First-principles data

Formula & Space group & Case & Theory & Result & observed \\
\hline
monoclinic Cu2GeS3 & - & - & HSE06+D3 & heat of formation -0.4 eV per atom & formation enthalpy -213.7 kJ/mol (298 K, EMF) \\
Ac2 H1 Ru2 Sn4 & Pm & no spin & DFT (r2SCAN) & calculated energy band gap 0.0 eV & - \\
N2 Na1 Re1 & P6_3/mmc & - & DFT (r2SCAN) & mean atomic volume 11 A^3/atom & - \\
LiBa2Ir3 & R-3m & (0001) surface & DFT-PBE & surface energy per unit area 0.5 J/m^2 & - \\
ordered K0.5Na0.5Po & P6_3/mmc & - & r²SCAN+rVV10 & net magnetization 0.0 μB per atom & - \\
Sn knocked out of GaAs at +1.4% strain & - & - & PBEsol with the dimer method & return barrier 0.512 eV & - \\
Al1 Ir2 Sc2 & C2/c & - & DFT (r2SCAN) & mean atomic volume 18 A^3/atom & - \\
Cu1 Mg1 Ni1 & Imma & - & DFT (r2SCAN) & density 6.06 g/cm3; energy relative to competing phases 14 meV atom⁻¹; energy of cohesion 3.55 eV per atom; N(E_F) 0.53 per eV per atom & - \\